compound; symmetry; case; theory; remark; result
Ga4InAs2Sb3; R3m, no. 160; +1.5% uniaxial strain along [0001], other dimensions held; MS-PBEl; -; DOS near EF (about ±0.2 eV) 0.027 states/eV per atom
AlCoRu; Cmcm, no. 63; -; r2SCAN+rVV10; -; "DOS near EF (about ±0.2 eV) 0.626 states/eV per atom; spin polarization near the Fermi level -43.22 %; maximum local spin moment 2.093 Bohr magnetons"
VWSiN; Pmm2, no. 25; -; r2SCAN; -; "DOS near EF (about ±0.2 eV) 0.516 states/eV per atom; average band velocity magnitude at EF 2.970 10⁵ m/s; direction-averaged ωp 3.441 eV; direction-averaged ρλ 15.68 10⁻¹⁶ Ω m²"
HfV2; I4/mmm; -; HSE06; -; "DOS near EF (about ±0.2 eV) 0.707 states/eV per atom; average band velocity magnitude at EF 3.323 10⁵ m/s"
RhNb4; I4/m, no. 87; -; LDA; -; DOS near EF (about ±0.2 eV) 0.717 states/eV per atom
VNb5; Cmmm, no. 65; -; r2SCAN+rVV10; -; DOS near EF (about ±0.2 eV) 1.512 states/eV per atom
WCu3As2; P-4m2, no. 115; on the lattice of CrCu3As2; LDA; -; DOS near EF (about ±0.2 eV) 0.274 states/eV per atom
Ga3NPSb; P3m1, no. 156; at 8 GPa; PBEsol; doubtful; DOS near EF (about ±0.2 eV) 0.206 states/eV per atom
PtRu4Ti; F-43m, no. 216; on the lattice of TiCo4Pt; r2SCAN; -; DOS near EF (about ±0.2 eV) 1.128 states/eV per atom
AuIr2; Fd-3m, no. 227; -; AM05; -; "DOS near EF (about ±0.2 eV) 1.855 states/eV per atom; spin polarization near the Fermi level -4.76 %; maximum local spin moment 0.135 Bohr magnetons"
In4NAs3; Amm2, no. 38; -; LDA; -; DOS near EF (about ±0.2 eV) 0.172 states/eV per atom
CuV2; Fmmm, no. 69; -; r2SCAN+SOC; -; "DOS near EF (about ±0.2 eV) 0.748 states/eV per atom; average band velocity magnitude at EF 3.577 10⁵ m/s"
Pd2P; Fm-3m, no. 225; on the lattice of Cu2P; r2SCAN; -; "DOS near EF (about ±0.2 eV) 0.563 states/eV per atom; average band velocity magnitude at EF 6.760 10⁵ m/s"
SrAu2Al3; P6/mmm; -; LDA; -; DOS near EF (about ±0.2 eV) 0.349 states/eV per atom
RuCa2N2; I4/mmm, no. 139; -; LDA; doubtful; DOS near EF (about ±0.2 eV) 0.546 states/eV per atom
In3Ni2ZnMg3; P-62m, no. 189; -; optPBE-vdW; -; DOS near EF (about ±0.2 eV) 0.291 states/eV per atom
ZrWS2Te2; P3m1; on the lattice of TiWS2Te2; vdW-DF2; -; DOS near EF (about ±0.2 eV) 0.441 states/eV per atom
rock salt NbC; -; +1.5% uniaxial strain along [111]; LDA; -; "DOS near EF (about ±0.2 eV) 0.367 states/eV per atom; average band velocity magnitude at EF 7.974 10⁵ m/s; strain energy 3.353 meV/atom; axial stress under uniaxial loading (tensile positive) 6.677 GPa"
L12 Ni3Sn; Pm-3m; +1.5% biaxial strain in the (001) plane; HSE06; -; "DOS near EF (about ±0.2 eV) 0.409 states/eV per atom; average band velocity magnitude at EF 2.350 10⁵ m/s; strain energy 4.273 meV/atom; average in-plane stress (σxx + σyy)/2 (tensile > 0) 3.544 GPa"
orthorhombic OsB2; -; +2% biaxial strain in the (001) plane, other dimensions held; WC; -; DOS near EF (about ±0.2 eV) 0.210 states/eV per atom
MoAs2; C2/m; +4.5% uniaxial strain along [001]; MGGAC; -; DOS near EF (about ±0.2 eV) 0.231 states/eV per atom
IrRu3; Pmm2, no. 25; -; LDA; -; "DOS near EF (about ±0.2 eV) 0.788 states/eV per atom; energy difference ΔE with respect to the P63/mmc phase 7.23 meV/atom"
AgF2; P2_1/c, no. 14; +0.5% biaxial strain in the (001) plane; r2SCAN; -; "DOS near EF (about ±0.2 eV) 0.439 states/eV per atom; strain energy 0.057 meV/atom; average in-plane stress (σxx + σyy)/2 (tensile > 0) 0.095 GPa"
In2Ni2Sr; I4/mmm, no. 139; -; BLYP; -; DOS near EF (about ±0.2 eV) 0.766 states/eV per atom